First-principles data

1. orthorhombic intermetallic IrAgCu2Al4 in Cmm2, on the lattice of IrCoCu2Al4: DFT-PBEsol DOS within ~0.2 eV of EF 0.287 states/eV per atom